[vdW-DF-C09] CdSnP2(11-20) slab (No. 160), 8.3 Å film: calculated Eg (direct) = 0.653 eV [experimental value: bulk CdSnP2 (I-42d): band gap 1.14 eV]
[PBE] NbNiSi (F-43m), Hf substituting for Nb, 1 in 8: energy of substitution = -1.31 eV